First-principles data

Q: What does GW (G₀W₀@r²SCAN) give for CdSn5TeS5 (space group Cm)?
A: The calculated energy band gap is 1.0 eV.

Q: What does DFT-PBEsol give for Pb2Si4CGe5 (space group R3)?
A: The DOS near EF (about ±0.4 eV) is 0.318 states/eV per atom.